Calculated properties

Crystal, Space group, Method, Energy of mixing from Y4Ti3SnO14 and Y4Hf3SnO14 in the R-3m structure [meV/atom]
SnTi2HfY4O14, No. 12, DFT-r2SCAN, 0.967